Q: What does TPSS give for InSb (space group P-6m2)?
A: The electronic DOS in a window of about ±0.2 eV centered on the Fermi energy is 0.519 states/eV per atom and the mean carrier speed at the Fermi energy is 11.02 10⁵ m/s.

Q: What does HSE give for tetragonal Pt5CuP (space group P4/mmm)?
A: The electronic DOS in a window of about ±0.2 eV centered on the Fermi energy is 0.502 states/eV per atom.

Q: What does r2SCAN+rVV10 give for orthorhombic Nb4Pt3Rh (space group Pmmm)?
A: The electronic DOS in a window of about ±0.2 eV centered on the Fermi energy is 0.598 states/eV per atom.

Task: estimate the HSE12 result for Ru7Co (space group Fm-3m) (-0.8% biaxial strain in the (001) plane).
Answer: electronic DOS in a window of about ±0.2 eV centered on the Fermi energy 0.710 states/eV per atom, strain-induced change in total energy 3.233 meV/atom and mean biaxial stress (tension positive) -5.193 GPa

Task: estimate the GGA-PBEsol result for monoclinic Co3Ir2Si5 (space group C2/m).
Answer: electronic DOS in a window of about ±0.2 eV centered on the Fermi energy 0.516 states/eV per atom

Task: estimate the r2SCAN+rVV10 result for hexagonal Fe6InGaB (space group P-6) (spins ferromagnetic).
Answer: electronic DOS in a window of about ±0.2 eV centered on the Fermi energy 0.571 states/eV per atom, spin polarisation near the Fermi level -69.70 % and largest on-site spin moment 2.761 μB

Q: What does LDA give for tetragonal RuPd8 (space group I4/mmm)?
A: The electronic DOS in a window of about ±0.2 eV centered on the Fermi energy is 1.811 states/eV per atom, the spin polarisation near the Fermi level is 0.65 % and the largest on-site spin moment is 0.822 μB.

Task: estimate the GGA-PBEsol result for tetragonal Ti4VN4 (space group I4/m).
Answer: electronic DOS in a window of about ±0.2 eV centered on the Fermi energy 0.468 states/eV per atom, Voigt–Reuss–Hill shear modulus 164.3 GPa, isotropic Young's modulus in the Voigt–Reuss–Hill (VRH) scheme 406.0 GPa, single-crystal elastic constant C11 496.9 GPa, single-crystal elastic constant C12 162.0 GPa and single-crystal elastic constant C13 110.9 GPa

Task: estimate the rVV10 result for trigonal NbW2Se2Te4 (space group P3m1).
Answer: electronic DOS in a window of about ±0.2 eV centered on the Fermi energy 0.517 states/eV per atom

Task: estimate the WC result for rhombohedral AlSb (space group R-3m) (at 4 GPa).
Answer: electronic DOS in a window of about ±0.2 eV centered on the Fermi energy 0.509 states/eV per atom and mean carrier speed at the Fermi energy 13.87 10⁵ m/s

Task: estimate the r²SCAN result for hexagonal CoWAs2 (space group P63/mmc) (on the lattice of CoWP2).
Answer: electronic DOS in a window of about ±0.2 eV centered on the Fermi energy 0.419 states/eV per atom

Q: What does LDA+U give for GdSc2ZnN (space group P4/mmm) (at 5 GPa)?
A: The electronic DOS in a window of about ±0.2 eV centered on the Fermi energy is 0.749 states/eV per atom, the spin polarisation near the Fermi level is -18.59 % and the largest on-site spin moment is 6.958 μB.